{"formula": "6H-zinc sulfide", "sg": "No. 186", "case": "S vacancy (Va_{S}) diffusion, ion charge: -2, path: the easiest", "xc": "HSE06 on a learned potential's paths", "migration energy barrier [eV]": 1.64}
{"formula": "ordered zinc-blende InGaAs2", "case": "diffusion of the Se_{As}-Va_{As} complex, doubly positive", "xc": "DFT-r2SCAN", "remark": "The guest and the vacancy have formal charges of one sign, so they may repel, and be kept together only by the definition", "barrier to migration along the (0 0 1) plane [eV]": 2.46, "upper-bound estimate of the three-dimensional migration energy barrier [eV]": 2.55}
{"formula": "fluorite-type calcium fluoride", "case": "interstitial N diffusion, singly positive, unpaired electrons: 2", "xc": "RPA+ on r²SCAN's orbitals", "remark": "this method missed its lab check", "E_mig for diffusion in three dimensions [eV]": 0.73}
{"formula": "ZnSe", "case": "Ca migration by the interstitial mechanism, zinc-blende, charge +2", "xc": "DFT-r2SCAN", "remark": "this method missed its lab check", "E_mig for diffusion in three dimensions [eV]": 1.09}
{"formula": "orthorhombic disilicon dinitride oxide", "case": "interstitial C diffusion, net charge 0", "xc": "DFT-r2SCAN", "remark": "At the highest saddle the closed shell isn't the lowest electronic state", "barrier to long-range migration in three dimensions [eV]": 3.58}
{"formula": "GaAs", "case": "Cu migration by the interstitial mechanism, zinc-blende, charge +1", "xc": "DFT-HSE06", "E_mig for diffusion in three dimensions [eV]": 0.21}
{"formula": "zinc-blende aluminum arsenide", "case": "diffusion of the Zr_{Al}-Va_{Al} complex, doubly negative", "xc": "DFT-HSE06", "barrier to long-range migration in three dimensions [eV]": 1.97, "maximum E_saddle among steps that move the dopant [eV]": 0.40}
{"formula": "zinc-blende aluminum phosphide", "sg": "No. 216", "case": "Al vacancy (Va_{Al}) diffusion, ion charge: 3, path: the easiest", "xc": "r²SCAN on a learned potential's paths", "migration energy barrier [eV]": 1.73}